Simulation summary

Crystal & Case & Functional & Remark & Result \\
\hline
Se-doped 3C-SiC (F-43m, 7.6×10²⁰ cm⁻³, 1.56% of C sites substituted) & non-SOC calculation, ordered array of neutral impurities, host at its undoped r2SCAN lattice constants & DFT-r2SCAN & not checked against measurements & EF − E_CBM of the pure host at equal electron concentration with a homogeneous compensating background charge 0.644 eV \\
BAs (F-43m) with S on 6.25% of the As sites (2.3×10²¹ cm⁻³) & periodic array of neutral dopants, at the undoped r2SCAN lattice, no spin-orbit coupling & TASK on r2SCAN geometries & not checked against measurements & penetration of the Fermi level into the rigid conduction band of the undoped host filled with as many electrons 0.464 eV; N(EF) of the undoped host with rigid bands filled to the same electron concentration 8.9e+21 per eV per cm³ \\
GaP (space group F-43m) doped with 7.7×10²⁰ cm⁻³ Si occupying 3.12% of the Ga sublattice & non-SOC calculation, ordered array of neutral impurities, host at its undoped r2SCAN lattice constants & HSE06 on r2SCAN geometries & not checked against measurements; the sampled k-points may miss some valleys & Fermi energy measured from the bottom of the conduction band 0.224 eV \\
Se_N-doped cubic BN (F-43m) at 3.12% N-site occupancy (2.7×10^21 cm^-3) & non-SOC calculation, ordered array of neutral impurities, host at its undoped r2SCAN lattice constants & DFT-r2SCAN & not checked against measurements; the Fermi level is uncertain & Fermi energy measured from the bottom of the conduction band 0.648 eV \\